First-principles data

Q: What does DD-RSH-CAM give for substitutional Mg on the Ge site (Mg(Ge)) in triclinic Ge₄SeS₃ (P-1) (alloy with ordered site occupancy, 2i crystallographic site with 3 adjacent sulfur atoms, 2.44 Å away on average)?
A: The single stable charge state of the dopant is 0.00 e.